Relaxed structures from a DFT study of a free-standing (001) film of 6 cation layers cut from monoclinic (P21/c) Hf0.5Zr0.5O2; Hf and Zr in alternate planes, 2×1 cell, bare, doped with 1 Ba for Hf and 1 O vacancy per 53 Å² cell

They can include metastable forms, forms that only their symmetry keeps from distorting, and reference structures, such as a clean host or a free molecule. Many lattices were held, and may come from another functional. Learned potentials proposed many of the starting structures, and made any amorphous part.

A film (1 Ba, 11 Hf, 47 O and 12 Zr atoms), relaxed in r2SCAN+rVV10:
71
Lattice="10.2174 0 0 0 5.2076 0 0 0 29.3" pbc="T T F"
O 9.238 1.483 6.977
O 6.888 4.341 7.044
O 4.027 4.412 7.093
O 1.092 4.107 7.222
Hf 8.058 0.365 8.027
Zr 5.493 3.399 7.998
Zr 0.124 2.688 8.118
Hf 2.567 4.865 8.332
O 6.714 1.754 8.593
O 1.666 1.501 8.655
O 8.956 3.985 9.137
O 3.889 3.604 9.469
O 3.854 0.951 9.607
O 9.122 1.353 9.646
O 6.344 4.066 9.793
O 1.271 3.84 9.879
Hf 2.625 2.314 10.513
Hf 7.608 2.502 10.453
Zr 9.97 5.011 10.847
Zr 4.814 4.978 10.931
O 6.371 1.171 11.319
O 1.272 1.07 11.366
O 8.374 3.93 11.794
O 3.243 3.868 11.955
O 3.683 1.313 12.199
O 8.784 1.351 12.152
O 0.538 4.204 12.663
O 5.703 4.164 12.68
Hf 7.273 0.263 13.09
Hf 2.144 0.217 13.152
Zr 9.505 2.815 13.496
Zr 4.367 2.834 13.561
O 0.912 1.615 13.95
O 5.993 1.595 13.95
O 7.93 3.946 14.45
O 2.795 3.943 14.555
O 8.369 1.289 14.729
O 3.257 1.275 14.819
O 0.07 3.558 15.359
O 5.178 3.6 15.392
Hf 6.827 2.401 15.708
Hf 1.72 2.386 15.786
Zr 9.09 5.024 16.113
Zr 3.927 4.989 16.228
O 0.534 0.946 16.535
O 5.547 1.026 16.578
O 7.462 3.944 17.076
O 2.363 3.878 17.186
O 7.924 1.398 17.295
O 2.841 1.342 17.476
O 9.869 4.263 17.947
O 4.714 4.251 18.148
Hf 1.341 0.146 18.42
Hf 6.375 0.302 18.352
Zr 8.548 2.921 18.664
O 10.163 1.597 19.042
Zr 3.488 2.766 18.963
O 5.111 1.516 19.34
O 7.027 4.043 19.697
O 1.938 3.879 19.823
O 7.62 1.387 19.867
O 2.259 1.278 20.044
O 9.423 3.706 20.516
Zr 0.587 2.303 20.751
Hf 6.226 2.537 21.026
O 4.288 3.079 21.105
Zr 8.109 5.135 21.41
Ba 3.806 0.192 21.721
O 9.823 1.011 21.915
O 6.297 0.843 22.033
O 7.299 3.584 22.323

A film (1 Ba, 11 Hf, 47 O and 12 Zr atoms), relaxed in r2SCAN+rVV10:
71
Lattice="10.2174 0 0 0 5.2076 0 0 0 29.4" pbc="T T F"
O 9.226 1.475 7.002
O 6.882 4.34 7.047
O 4.016 4.408 7.093
O 1.082 4.099 7.237
Hf 8.042 0.359 8.049
Zr 5.486 3.398 7.996
Zr 0.113 2.684 8.137
Hf 2.561 4.861 8.337
O 6.704 1.757 8.605
O 1.655 1.495 8.668
O 8.949 3.98 9.154
O 3.885 3.603 9.472
O 3.851 0.951 9.601
O 9.109 1.349 9.67
O 6.342 4.076 9.786
O 1.262 3.835 9.896
Hf 2.623 2.311 10.515
Hf 7.599 2.509 10.466
Zr 4.812 4.982 10.93
Zr 9.964 5.01 10.866
O 6.371 1.17 11.327
O 1.271 1.065 11.373
O 8.372 3.931 11.805
O 3.238 3.873 11.957
O 3.685 1.314 12.188
O 8.782 1.358 12.179
O 5.712 4.15 12.663
O 0.515 4.227 12.712
Hf 7.274 0.254 13.1
Hf 2.144 0.224 13.156
Zr 9.501 2.807 13.528
Zr 4.372 2.833 13.551
O 0.932 1.651 13.95
O 5.987 1.579 13.954
O 7.929 3.939 14.461
O 2.788 3.939 14.551
O 3.266 1.278 14.801
O 8.364 1.265 14.756
O 5.186 3.608 15.361
O 0.029 3.506 15.46
Hf 6.816 2.384 15.724
Hf 1.741 2.408 15.788
Zr 3.953 5.006 16.204
Zr 9.038 4.997 16.153
O 0.541 0.9 16.493
O 5.555 1.037 16.607
O 7.473 3.881 17.079
O 2.372 3.928 17.168
O 7.923 1.348 17.311
O 2.848 1.399 17.441
O 4.771 4.229 18.058
O 9.77 4.381 18.153
Hf 1.3 0.233 18.321
Hf 6.394 0.274 18.426
Zr 8.555 2.793 18.705
Zr 3.652 2.784 18.924
O 0.099 1.723 19.039
O 5.13 1.565 19.347
O 1.771 3.856 19.741
O 7.206 4.033 19.684
O 7.663 1.279 19.849
O 2.433 1.221 20.098
O 4.155 3.816 20.818
Hf 0.767 2.282 20.944
O 9.188 3.143 20.969
Zr 8.588 5.112 21.062
Zr 2.543 4.737 21.37
O 0.347 0.473 21.659
Ba 6.264 2.563 21.651
O 1.786 3.24 22.375
O 7.304 5.186 22.398

A film (1 Ba, 11 Hf, 47 O and 12 Zr atoms), relaxed in r2SCAN+rVV10:
71
Lattice="10.2174 0 0 0 5.2076 0 0 0 29.5" pbc="T T F"
O 9.226 1.472 6.976
O 6.884 4.339 7.019
O 4.022 4.422 7.074
O 1.099 4.079 7.202
Hf 8.037 0.361 8.023
Zr 5.485 3.403 7.97
Zr 0.11 2.683 8.11
Hf 2.558 4.857 8.317
O 6.693 1.756 8.58
O 1.631 1.477 8.671
O 8.956 3.989 9.116
O 3.882 3.592 9.449
O 3.834 0.944 9.593
O 9.097 1.356 9.649
O 6.343 4.081 9.756
O 1.271 3.843 9.861
Hf 7.584 2.505 10.442
Hf 2.612 2.307 10.505
Zr 9.965 5.005 10.83
Zr 4.809 4.974 10.91
O 6.361 1.168 11.308
O 1.244 1.092 11.393
O 8.384 3.92 11.765
O 3.249 3.859 11.937
O 3.67 1.297 12.184
O 8.776 1.33 12.167
O 0.564 4.149 12.611
O 5.723 4.133 12.629
Hf 2.13 0.203 13.142
Hf 7.27 0.245 13.086
Zr 4.381 2.824 13.533
Zr 9.518 2.8 13.482
O 5.985 1.567 13.936
O 0.859 1.527 14.027
O 7.957 3.922 14.403
O 2.81 3.931 14.532
O 3.24 1.283 14.789
O 8.358 1.269 14.773
O 0.14 3.638 15.285
O 5.22 3.628 15.327
Hf 6.837 2.394 15.705
Hf 1.712 2.382 15.795
Zr 9.09 4.974 16.123
Zr 3.932 4.995 16.168
O 5.531 1.069 16.568
O 0.397 1.106 16.706
O 7.588 3.829 16.999
O 2.395 3.907 17.16
O 7.888 1.287 17.405
O 2.831 1.359 17.416
O 9.991 4.077 17.895
O 4.761 4.276 18.024
Hf 1.334 0.199 18.433
Hf 6.264 0.376 18.362
Zr 8.755 2.742 18.654
Zr 3.465 2.863 18.93
O 5.163 1.704 19.336
O 9.983 1.184 19.377
O 7.237 4.102 19.473
O 1.885 3.905 19.778
O 2.34 1.319 19.963
O 7.49 1.477 20.202
O 9.493 3.507 20.541
Hf 6.248 3.026 20.8
O 4.428 3.679 20.751
Zr 0.894 2.351 21.046
Zr 8.644 0.005 21.11
O 10.15 0.788 22.06
O 7.174 4.204 22.111
Ba 2.879 5.078 22.181
O 2.004 2.792 22.524

A film (1 Ba, 11 Hf, 47 O and 12 Zr atoms), relaxed in r2SCAN+rVV10:
71
Lattice="10.2174 0 0 0 5.2076 0 0 0 29.5" pbc="T T F"
O 9.042 1.434 7.02
O 6.716 4.316 7.034
O 3.857 4.426 7.116
O 0.95 4.014 7.235
Zr 5.314 3.391 7.993
Hf 7.845 0.332 8.071
Zr 10.147 2.644 8.149
Hf 2.382 4.82 8.362
O 6.505 1.741 8.631
O 1.424 1.418 8.747
O 8.794 3.968 9.135
O 3.713 3.55 9.484
O 3.645 0.909 9.643
O 8.906 1.334 9.691
O 6.183 4.102 9.761
O 1.105 3.812 9.899
Hf 7.399 2.492 10.479
Hf 2.432 2.273 10.558
Zr 4.634 4.942 10.944
Zr 9.808 4.983 10.86
O 6.149 1.185 11.382
O 1.066 1.076 11.479
O 8.232 3.91 11.764
O 3.098 3.825 11.973
O 3.492 1.252 12.242
O 8.588 1.32 12.185
O 5.603 4.036 12.606
O 0.425 4.08 12.624
Hf 7.091 0.232 13.105
Hf 1.967 0.143 13.207
Zr 9.347 2.77 13.505
Zr 4.246 2.782 13.561
O 0.621 1.392 14.132
O 5.713 1.389 14.111
O 7.899 4.001 14.361
O 2.693 3.833 14.553
O 8.128 1.324 14.748
O 3.054 1.195 14.861
O 0.051 3.633 15.309
O 5.162 3.681 15.283
Hf 1.575 2.339 15.797
Hf 6.521 2.218 15.865
Zr 8.939 5.006 16.01
Zr 3.848 4.904 16.287
O 0.103 1.3 16.842
O 5.04 1.315 16.941
O 7.685 3.569 16.898
O 7.729 1.064 17.236
O 2.259 3.767 17.15
O 2.549 1.125 17.532
O 4.761 3.923 17.911
O 9.798 4.292 18.017
Zr 9.031 2.389 18.111
Zr 3.784 2.368 18.604
Hf 1.274 5.183 18.728
Ba 6.781 4.786 19.046
O 0.226 1.69 19.468
O 2.663 3.919 19.668
O 5.114 1.344 19.837
O 7.921 2.23 19.882
O 2.551 1.321 20.3
O 0.233 4.501 20.587
Zr 9.272 0.926 21.127
O 5.39 3.902 21.102
Hf 1.469 2.942 21.152
Zr 3.791 5.135 21.35
Hf 6.086 2.057 21.416
O 7.51 0.708 21.942
O 0.132 1.983 22.276
O 2.586 3.965 22.361
O 4.671 1.271 22.48

A film (1 Ba, 11 Hf, 47 O and 12 Zr atoms), relaxed in r2SCAN+rVV10:
71
Lattice="10.2174 0 0 0 5.2076 0 0 0 29.7" pbc="T T F"
O 9.195 1.425 7.011
O 3.981 4.339 7.108
O 6.844 4.285 7.077
O 1.043 4.054 7.251
Zr 5.451 3.335 8.023
Hf 8.016 0.306 8.061
Zr 0.08 2.633 8.148
Hf 2.529 4.81 8.348
O 6.678 1.699 8.618
O 1.625 1.448 8.68
O 8.913 3.923 9.174
O 3.848 3.555 9.487
O 3.821 0.9 9.609
O 9.082 1.292 9.682
O 6.301 4.004 9.82
O 1.228 3.79 9.907
Hf 2.588 2.262 10.524
Hf 7.573 2.45 10.486
Zr 4.779 4.935 10.948
Zr 9.928 4.954 10.881
O 6.342 1.111 11.331
O 1.23 1.02 11.392
O 8.327 3.89 11.828
O 3.201 3.821 11.968
O 3.649 1.264 12.186
O 8.747 1.325 12.199
O 5.654 4.137 12.717
O 0.484 4.153 12.71
Hf 2.102 0.167 13.149
Hf 7.249 0.207 13.127
Zr 4.356 2.76 13.559
Zr 9.435 2.782 13.563
O 5.993 1.563 13.936
O 0.846 1.564 13.996
O 7.879 3.895 14.492
O 2.749 3.883 14.552
O 3.209 1.202 14.758
O 8.351 1.228 14.794
O 5.083 3.42 15.442
O 0.035 3.567 15.472
Hf 1.688 2.364 15.741
Hf 6.782 2.291 15.792
Zr 3.914 4.934 16.165
Zr 8.969 4.988 16.233
O 5.534 0.803 16.477
O 0.413 1.096 16.667
O 7.453 3.792 17.095
O 2.252 3.847 17.226
O 7.749 1.151 17.306
O 2.891 1.305 17.342
O 4.631 4.172 18.103
Hf 1.359 0.189 18.325
O 9.742 4.75 18.344
Zr 6.39 5.197 18.377
Zr 3.442 2.702 18.814
Ba 9.056 2.404 18.923
O 5.145 1.547 19.017
O 1.434 1.958 19.455
O 6.829 3.612 19.89
O 2.333 4.492 19.993
O 7.357 0.858 20.3
O 3.687 2.384 20.89
Hf 5.749 2.002 20.988
Hf 1.309 3.018 21.366
O 9.562 3.661 21.352
Zr 7.681 4.392 21.503
Zr 3.113 0.274 21.709
O 5.166 0.306 21.877
O 1.505 1.32 22.226
O 6.708 3.009 22.435
O 2.339 4.021 22.689

A film (1 Ba, 11 Hf, 47 O and 12 Zr atoms), relaxed in r2SCAN+rVV10:
71
Lattice="10.2174 0 0 0 5.2076 0 0 0 29.5" pbc="T T F"
O 9.119 1.507 6.986
O 6.781 4.365 7.036
O 3.92 4.454 7.092
O 0.992 4.114 7.22
Hf 7.934 0.392 8.035
Zr 5.381 3.43 7.989
Zr 0.005 2.713 8.123
Hf 2.455 4.889 8.333
O 6.589 1.782 8.6
O 1.528 1.511 8.685
O 8.85 4.019 9.134
O 3.777 3.622 9.464
O 3.728 0.974 9.615
O 8.995 1.386 9.655
O 6.237 4.107 9.776
O 1.166 3.877 9.878
Hf 2.506 2.341 10.52
Hf 7.483 2.53 10.462
Zr 9.859 5.039 10.843
Zr 4.705 5.002 10.928
O 6.251 1.201 11.33
O 1.135 1.128 11.409
O 8.276 3.96 11.785
O 3.145 3.888 11.95
O 3.56 1.322 12.207
O 8.664 1.377 12.158
O 0.454 4.183 12.627
O 5.624 4.152 12.639
Hf 7.177 0.27 13.099
Hf 2.013 0.236 13.154
Zr 9.4 2.835 13.501
Zr 4.283 2.85 13.541
O 0.737 1.554 14.048
O 5.878 1.578 13.962
O 7.849 3.943 14.437
O 2.697 3.957 14.529
O 8.276 1.297 14.733
O 3.108 1.305 14.827
O 0.036 3.68 15.319
O 5.106 3.664 15.316
Hf 6.751 2.413 15.706
Hf 1.578 2.423 15.806
Zr 3.803 4.991 16.148
Zr 9.007 5.054 16.19
O 5.337 1.131 16.567
O 0.326 1.19 16.794
O 7.357 3.972 17.006
O 7.76 1.329 17.246
O 2.323 3.863 17.17
O 2.739 1.291 17.527
O 4.741 4.122 17.98
O 9.88 4.309 17.973
Hf 6.314 0.193 18.128
Zr 1.186 0.183 18.51
Zr 3.56 2.709 18.808
O 5.164 1.469 19.237
Ba 8.334 2.901 19.195
O 2.131 3.891 19.792
O 10.166 1.254 19.897
O 7.263 0.189 19.992
O 2.554 1.293 20.318
O 4.696 3.401 20.761
Hf 5.872 1.712 21.139
O 9.786 3.819 21.178
Hf 1.131 2.559 21.344
Zr 3.371 4.8 21.393
Zr 9.077 0.457 21.456
O 7.661 1.912 21.896
O 4.775 0.676 22.294
O 0.313 1.217 22.514
O 2.29 3.673 22.503

A film (1 Ba, 11 Hf, 47 O and 12 Zr atoms), relaxed in r2SCAN+rVV10:
71
Lattice="10.2174 0 0 0 5.2076 0 0 0 29.4" pbc="T T F"
O 6.171 4.365 7.023
O 3.278 4.481 7.142
O 0.532 3.572 7.343
O 8.449 1.268 7.363
Zr 4.757 3.407 7.908
Hf 7.122 0.248 8.37
Zr 9.557 2.49 8.395
Hf 1.818 4.645 8.448
O 5.887 1.838 8.751
O 0.471 0.949 9.224
O 8.229 3.85 9.215
O 3.152 3.417 9.5
O 5.627 4.323 9.575
O 2.92 0.818 9.672
O 0.621 3.633 9.968
O 7.971 1.069 10.261
Hf 6.672 2.686 10.608
Hf 1.849 2.155 10.775
Zr 4.091 4.906 10.932
Zr 9.528 4.964 10.863
O 5.396 1.267 11.514
O 0.119 1.543 11.745
O 8.232 3.45 11.793
O 5.397 3.704 12.023
O 2.772 3.601 12.062
O 2.95 0.985 12.262
O 0.304 4.362 12.632
Zr 4.326 2.367 13.226
Ba 7.003 5.171 13.33
Zr 9.763 2.69 13.584
Hf 1.984 4.974 13.691
O 1.101 1.581 14.196
O 5.997 2.064 14.193
O 3.385 3.704 14.574
O 8.55 3.835 14.788
O 3.413 1.084 14.902
O 8.616 1.347 14.896
O 0.823 3.965 15.157
O 5.932 4.202 15.477
Hf 2.137 2.436 15.92
Hf 7.141 2.594 15.883
Zr 9.428 5.114 16.231
Zr 4.447 5.097 16.318
O 0.793 1.19 16.753
O 5.848 1.354 16.862
O 2.865 3.957 17.18
O 7.924 4.03 17.273
O 3.174 1.421 17.612
O 8.326 1.432 17.571
O 0.161 4.212 17.943
O 5.231 4.323 18.139
Hf 1.652 0.318 18.534
Hf 6.801 0.379 18.575
Zr 3.973 2.922 18.905
Zr 9.063 2.944 18.871
O 0.417 1.658 19.388
O 5.529 1.681 19.467
O 2.489 4.078 19.771
O 7.602 4.1 19.804
O 7.888 1.42 20.339
O 2.777 1.41 20.354
O 10.026 3.835 20.64
O 4.882 3.793 20.746
Hf 1.23 2.53 21.229
Hf 6.334 2.521 21.283
Zr 3.627 5.095 21.504
Zr 8.749 5.085 21.478
O 0.049 1.187 22.102
O 5.163 1.165 22.154
O 2.372 3.805 22.361
O 7.537 3.788 22.377

A film (1 Ba, 11 Hf, 47 O and 12 Zr atoms), relaxed in r2SCAN+rVV10:
71
Lattice="10.2174 0 0 0 5.2076 0 0 0 29.3" pbc="T T F"
O 6.327 4.259 6.998
O 3.401 4.38 7.02
O 0.572 3.641 7.216
O 8.508 1.261 7.341
Zr 4.878 3.337 7.865
Hf 7.204 0.198 8.349
Zr 9.632 2.541 8.289
Hf 1.947 4.64 8.307
O 5.938 1.747 8.697
O 0.566 0.976 9.068
O 8.33 3.798 9.287
O 3.261 3.414 9.403
O 5.714 4.258 9.55
O 3.006 0.803 9.558
O 0.746 3.669 9.819
O 8.023 0.977 10.212
Hf 6.7 2.603 10.624
Hf 1.98 2.201 10.662
Zr 9.741 5.132 10.662
Zr 4.138 4.895 10.876
O 5.422 1.231 11.441
O 0.257 1.61 11.559
O 2.726 3.664 11.957
O 5.386 3.68 12.01
O 8.065 2.893 12.077
O 2.983 1.015 12.18
O 0.134 4.427 12.508
Ba 7.137 0.002 13.127
Zr 4.313 2.364 13.225
Zr 9.643 2.694 13.493
Hf 1.908 4.998 13.592
O 1.01 1.577 14.08
O 5.876 1.835 14.211
O 3.301 3.691 14.473
O 8.495 3.839 14.743
O 3.288 1.059 14.831
O 8.556 1.353 14.847
O 0.768 3.991 15.041
O 5.862 4.139 15.274
Hf 2.046 2.443 15.827
Hf 7.075 2.57 15.804
Zr 4.425 5.082 16.183
Zr 9.361 5.109 16.173
O 0.72 1.194 16.674
O 5.801 1.312 16.802
O 2.82 3.964 17.066
O 7.853 4.005 17.2
O 3.112 1.422 17.514
O 8.263 1.403 17.512
O 0.112 4.187 17.851
O 5.195 4.274 17.999
Hf 1.611 0.305 18.437
Hf 6.737 0.346 18.506
Zr 3.923 2.904 18.797
Zr 9.011 2.921 18.792
O 0.359 1.63 19.304
O 5.459 1.646 19.391
O 2.44 4.054 19.665
O 7.548 4.067 19.731
O 2.718 1.382 20.256
O 7.824 1.39 20.273
O 4.844 3.791 20.632
O 9.972 3.809 20.559
Hf 1.176 2.501 21.139
Hf 6.274 2.502 21.2
Zr 3.577 5.075 21.406
Zr 8.694 5.058 21.404
O 10.216 1.16 22.02
O 5.093 1.155 22.074
O 2.328 3.779 22.259
O 7.476 3.766 22.302

A film (1 Ba, 11 Hf, 47 O and 12 Zr atoms), relaxed in r2SCAN+rVV10:
71
Lattice="10.2174 0 0 0 5.2076 0 0 0 29.5" pbc="T T F"
O 6.579 4.419 7.007
O 3.637 4.534 7.107
O 8.819 1.453 7.214
O 0.726 4.007 7.312
Zr 5.143 3.473 7.872
Hf 7.582 0.373 8.256
Zr 9.898 2.694 8.293
Hf 2.17 4.836 8.389
O 6.257 1.852 8.64
O 1.216 1.437 8.796
O 8.591 4.032 9.297
O 3.567 3.521 9.446
O 6.034 4.258 9.596
O 3.437 0.869 9.714
O 8.633 1.391 9.928
O 0.936 3.821 9.958
Hf 2.225 2.303 10.494
Hf 7.065 2.643 10.556
Zr 4.549 4.934 10.893
Zr 9.587 5.013 11.066
O 6.077 1.061 11.269
O 1.143 0.962 11.542
O 8.27 3.636 11.933
O 2.981 3.68 12.021
O 5.55 3.469 12.21
O 3.662 1.002 12.474
O 8.892 1.075 12.569
O 0.433 4.003 12.738
Hf 1.924 0.031 13.219
Ba 6.779 0.121 13.534
Zr 4.151 2.73 13.472
Zr 9.475 2.631 13.661
O 0.988 1.504 14.226
O 2.925 3.953 14.631
O 8.146 3.749 14.863
O 3.478 1.319 15.057
O 5.413 3.426 15.165
O 8.418 1.311 15.252
O 0.377 3.674 15.479
Hf 1.867 2.358 15.948
Hf 7.059 2.521 16.166
Zr 4.14 4.916 16.235
Zr 9.324 4.965 16.321
O 5.847 0.869 16.556
O 0.651 1.051 16.871
O 2.658 3.812 17.267
O 7.784 3.95 17.398
O 3.076 1.228 17.682
O 8.037 1.404 17.839
O 5.108 4.041 17.959
O 10.153 4.19 18.188
Hf 1.489 0.233 18.648
Hf 6.562 0.174 18.585
Zr 3.768 2.793 18.928
Zr 8.902 2.849 19.075
O 5.395 1.575 19.41
O 0.28 1.604 19.516
O 2.32 3.97 19.852
O 7.419 4.055 19.924
O 2.629 1.313 20.416
O 7.762 1.393 20.574
O 4.754 3.751 20.666
O 9.83 3.715 20.869
Hf 6.182 2.478 21.33
Hf 1.089 2.435 21.356
Zr 3.494 4.994 21.539
Zr 8.57 5.03 21.643
O 4.991 1.109 22.158
O 10.159 1.073 22.24
O 2.294 3.691 22.444
O 7.29 3.748 22.493

A film (1 Ba, 11 Hf, 47 O and 12 Zr atoms), relaxed in r2SCAN+rVV10:
71
Lattice="10.2174 0 0 0 5.2076 0 0 0 29.5" pbc="T T F"
O 0.377 3.745 7.023
O 8.613 1.115 7.078
O 3.357 3.578 7.084
O 6.131 4.217 7.301
Hf 1.884 4.51 8.009
O 1.305 1.173 8.131
Zr 9.873 2.274 8.051
Hf 7.421 0.109 8.227
Zr 4.795 3.177 8.341
O 6.324 1.725 8.778
O 8.579 3.817 9.178
O 0.904 3.57 9.644
O 3.38 4.229 9.587
O 8.755 1.196 9.797
O 3.87 1.684 9.835
O 5.969 4.133 9.971
Hf 7.28 2.61 10.38
Hf 2.396 2.63 10.826
Zr 9.846 4.905 10.755
O 1.182 0.916 10.999
Zr 4.535 0.102 11.063
O 6.401 1.229 11.552
O 8.219 3.784 11.912
O 3.262 3.99 12.119
O 0.59 3.437 12.297
O 3.596 1.511 12.401
O 9.085 0.966 12.566
O 5.634 4.289 12.787
Hf 7.18 0.277 13.225
Zr 9.303 2.83 13.432
Ba 1.612 0.302 13.509
Zr 4.389 2.942 13.683
O 6.073 1.696 14.164
O 8.014 4.053 14.596
O 2.999 3.969 14.883
O 8.488 1.41 14.999
O 3.303 1.503 15.195
O 0.267 3.556 15.178
O 5.421 3.822 15.505
Hf 6.937 2.52 15.91
Hf 1.931 2.668 16.139
Zr 9.213 5.046 16.205
Zr 4.151 5.154 16.33
O 0.709 1.013 16.514
O 5.729 1.202 16.834
O 7.719 3.976 17.243
O 2.625 4.085 17.401
O 8.153 1.398 17.645
O 2.911 1.535 17.798
O 10.157 4.221 17.958
O 4.986 4.375 18.193
Hf 1.411 0.329 18.564
Hf 6.566 0.397 18.614
Zr 8.829 2.95 18.908
Zr 3.75 3.006 19.057
O 0.257 1.748 19.374
O 5.36 1.778 19.478
O 7.381 4.132 19.831
O 2.259 4.212 19.912
O 7.702 1.472 20.385
O 2.615 1.548 20.54
O 9.812 3.901 20.655
O 4.667 3.86 20.856
Hf 1.034 2.636 21.303
Hf 6.156 2.591 21.327
Zr 8.555 5.149 21.518
Zr 3.415 5.183 21.623
O 10.063 1.26 22.125
O 5.011 1.223 22.207
O 7.356 3.844 22.422
O 2.139 3.899 22.477
